First-principles data

| Crystal | Method | Remark | Interfacial distance [angstrom] |
|---|---|---|---|
| Al3Sc(111)/IrO2(100) | r²SCAN+rVV10 | the interface didn't stay intact | -0.68 |